Calculated properties

HSE06 hybrid DFT predicts that the (11-20) Ba1 Br1 Cu1 O2 Sr1 surface in R3m, #160 (6.1 Å film) has a theoretical smallest direct gap of 2.679 eV.
optB86b-vdW predicts that TiSiO4 (titanium orthosilicate) in Pmn2_1, #31 has a theoretical smallest direct gap of 1.628 eV.